{"formula": "Na2SrNp2O7", "sg": "I4/mmm", "xc": "HSE", "theoretical energy band gap [eV]": 2.54}
{"formula": "Rb3UPu3S8", "sg": "R-3m, rhombohedral", "xc": "r2SCAN+rVV10", "volume magnetization μ_0M [T]": 0.44}
{"formula": "LaTiF6", "sg": "Immm, orthorhombic", "xc": "r2SCAN+U", "m_e* [m₀]": 5.40}
{"formula": "CaFeCoAs2", "sg": "I-4m2, tetragonal", "xc": "r²SCAN", "V/N [Å³ per atom]": 17.6}